Computed values

We ran r2SCAN+rVV10 on C7H12O4 (space group No. 5) and found that its heat of formation is -0.45 eV atom⁻¹. We ran r2SCAN+rVV10 on Pb2AcUS6 (space group No. 146) and found that its heat of formation is -1.39 eV atom⁻¹. When Dy2CdGe4O12 (space group No. 2) is calculated with r2SCAN meta-GGA, the heat of formation is -2.36 eV atom⁻¹. We ran r2SCAN meta-GGA on Pd5GeP (space group No. 123) and found that its heat of formation is -0.46 eV atom⁻¹. We ran r2SCAN meta-GGA on TiNb2 (space group No. 12) and found that its heat of formation is 0.05 eV atom⁻¹. When Rb3PbNp3Se8 (space group No. 166) is calculated with r2SCAN+rVV10, the heat of formation is -1.53 eV atom⁻¹. When C4H6MnN6O3 (space group No. 14) is calculated with r2SCAN+rVV10, the heat of formation is -0.39 eV atom⁻¹. When Pt5ZnGa2 (space group No. 65) is calculated with r2SCAN meta-GGA, the heat of formation is -0.59 eV atom⁻¹. We ran r2SCAN+rVV10 on ordered RbI0.25Br0.75 (space group No. 139) and found that its heat of formation is -1.90 eV atom⁻¹. We ran r2SCAN meta-GGA on ZrCuSiAs-type LaMnAsO and found that its heat of formation is -2.20 eV atom⁻¹. We ran r2SCAN+rVV10 on USe2Br2 (space group No. 12) and found that its heat of formation is -1.31 eV atom⁻¹. When ordered ScSe0.5S0.5 (space group No. 194) is calculated with r2SCAN meta-GGA, the heat of formation is -2.02 eV atom⁻¹. Experiment gives Mn2Hg5 (P4/mbm) a formation enthalpy of -32.2 kJ/mol. When Mn2Hg5 (space group No. 127) is calculated with r2SCAN meta-GGA, the heat of formation is 0.03 eV atom⁻¹. When C34H24Cl2O6 (space group No. 2) is calculated with r2SCAN+rVV10, the heat of formation is -0.14 eV atom⁻¹. When Rb2Tm2NpSe6 (space group No. 12) is calculated with r2SCAN+rVV10, the heat of formation is -1.92 eV atom⁻¹. We ran r2SCAN meta-GGA on Ti2Zn2Al (space group No. 65) and found that its heat of formation is -0.33 eV atom⁻¹. We ran r2SCAN meta-GGA on Zr6C5 (space group C2/m) and found that its heat of formation is -0.97 eV atom⁻¹. We ran r2SCAN meta-GGA on Cs2ZnPb (space group Cmcm) and found that its heat of formation is -0.23 eV atom⁻¹. We ran r2SCAN meta-GGA on Zr4BiAsP2 (space group No. 187) and found that its heat of formation is -1.30 eV atom⁻¹. We ran r2SCAN+rVV10 on TaNiTe2 (space group No. 156) and found that its heat of formation is -0.36 eV atom⁻¹. When KSbCl6 (space group C2/c) is calculated with r2SCAN+rVV10, the heat of formation is -1.33 eV atom⁻¹. We ran r2SCAN+rVV10 on C13H19ClO3 (space group P-1) and found that its heat of formation is -0.29 eV atom⁻¹. We ran r2SCAN meta-GGA on AlBC (space group P-6m2) and found that its heat of formation is -0.04 eV atom⁻¹. When LiPdGaO4 (space group No. 74) is calculated with r2SCAN meta-GGA, the heat of formation is -1.52 eV atom⁻¹. We ran r2SCAN+rVV10 on CaAl2Te4 (space group No. 97) and found that its heat of formation is -0.90 eV atom⁻¹. When FrAsTeO6 (space group No. 149) is calculated with r2SCAN meta-GGA, the heat of formation is -1.38 eV atom⁻¹. We ran r2SCAN+rVV10 on Tl6TaVS8 (space group P-43m) and found that its heat of formation is -0.75 eV atom⁻¹. When CaPb2S3 (space group No. 71) is calculated with r2SCAN+rVV10, the heat of formation is -1.26 eV atom⁻¹. When Na2CdPb (space group No. 216) is calculated with r2SCAN meta-GGA, the heat of formation is -0.23 eV atom⁻¹. We ran r2SCAN meta-GGA on Sc4Pt2Cu (space group No. 166) and found that its heat of formation is -0.89 eV atom⁻¹. We ran r2SCAN meta-GGA on YGa2Al (space group No. 123) and found that its heat of formation is -0.50 eV atom⁻¹. When LaRhAl (space group No. 62) is calculated with r2SCAN meta-GGA, the heat of formation is -0.86 eV atom⁻¹.